Calculated properties

| Formula | Space group | Theory | Surface formation energy calculated within the random-phase approximation (RPA) [J/m^2] |
|---|---|---|---|
| purple plague (AuAl2) | Fm-3m | RPA on RPBE's orbitals, for r²SCAN's lowest face | 1.35 |
| Ge2Hf2SbTe | P4mm | RPA on RPBE's orbitals, for r²SCAN's lowest face | 0.68 |
| YOsIr | Imma | RPA on RPBE's orbitals, for r²SCAN's lowest face | 2.43 |
| BeFeSi | I4mm | RPA on RPBE's orbitals, for r²SCAN's lowest face | 2.23 |
| B2W | R-3m | RPA on RPBE's orbitals, for r²SCAN's lowest face | 3.21 |
| CrB-type SiY | - | RPA on RPBE's orbitals, for r²SCAN+rVV10's lowest face | 1.31 |
| AlO6SbSr2 | Fm-3m | RPA on RPBE's orbitals, for r²SCAN's lowest face | 1.47 |
| Mg3GaN | Pm-3m | RPA on RPBE's orbitals, for r²SCAN+rVV10's lowest face | 0.90 |
| ScVRu2 | P4/mmm | RPA on RPBE's orbitals, for r²SCAN's lowest face | 2.49 |
| VW | Imma | RPA on RPBE's orbitals, for r²SCAN's lowest face | 3.37 |
| half-Heusler MgNiSb | F-43m | RPA on RPBE's orbitals, for r²SCAN's lowest face | 1.16 |
| AlCuZn2 | Pmm2 | RPA on RPBE's orbitals, for r²SCAN's lowest face | 0.76 |
| Al2Li2Pt | I4/mmm | RPA on RPBE's orbitals, for r²SCAN's lowest face | 0.55 |